a mean-field microkinetic model on rev-vdW-DF2 (worse than guessing on published processes) predicts that thermally activated (plasma-free) ALD of Ni₂Al₃ on Ni₂Al₃(101̄1) with Al termination, exposures in the order Ni(CH₂CHCH₂)₂, AlI₃, H₂ (doses: 10 Pa for 2 s then 100 Pa for 10 s then 100 Pa for 10 s, with 5 s purges) (remark: this model missed its lab check; growth from the precursor alone may be false; the precursor already loosens a ligand as it lands; the model has no sink for the precursor's carbon, so any that stays limits growth; saturation is unsure, as dense layers rebuild the surface; no growth of Ni2Al3, with solid C favoured; that may be false, as this functional puts deposition too far uphill) has a net Al gain per ALD cycle at a substrate temperature of 100 °C of 0.00 atoms/nm² and a net Ni gain per ALD cycle at a substrate temperature of 100 °C of 0.00 atoms/nm².

a mean-field microkinetic model on r2SCAN+rVV10//rev-vdW-DF2 (worse than guessing on published processes) gives thermal ALD of NiAl on Al-terminated NiAl(100) from NiCl2, then Al(C2H5)3 (doses: 10 Pa for 2 s then 100 Pa for 10 s, with 5 s purges) (remark: this model missed its lab check; depends on steps whose barriers are unknown; growth may be false or begin too cold, as the functionals may put it too far downhill; growth from the precursor alone may be false; self-limited growth) a net Al gain per ALD cycle at a substrate temperature of 100 °C of 5.3 atoms/nm² and a net Ni gain per ALD cycle at a substrate temperature of 100 °C of 5.7 atoms/nm².

a mean-field microkinetic model on rev-vdW-DF2 (worse than guessing on published processes) gives thermal ALD of Al₃Ti on Al-terminated Al₃Ti(110) using TiCl₄ and then Al(C₂H₅)₃ (doses: 10 Pa for 2 s then 100 Pa for 10 s, with 5 s purges) (remark: this model missed its lab check; saturation is unsure, as dense layers rebuild the surface; no growth of Al3Ti, with solid TiC favoured; that may be false, as this functional puts deposition too far uphill) a net Al gain per ALD cycle at a substrate temperature of 100 °C of 0.029 atoms/nm² and a net Ti gain per ALD cycle at a substrate temperature of 100 °C of 0.097 atoms/nm².

a mean-field microkinetic model on rev-vdW-DF2 (worse than guessing on published processes) gives thermal ALD of TiAl on Al-terminated γ-TiAl(110) from Ti(N(CH3)2)4, then Al(CH3CH(CH2)CH3)3 (doses: 10 Pa for 2 s then 100 Pa for 10 s, with 5 s purges) (remark: this model missed its lab check; the model has no sink for the precursor's carbon, so any that stays limits growth; saturation is unsure, as dense layers rebuild the surface; the cycles deposit an excess of the co-reactant's metal, with solid AlN favoured; the co-reactant alone keeps depositing its own metal) a net Al gain per ALD cycle at a substrate temperature of 400 °C of 3.1 atoms/nm².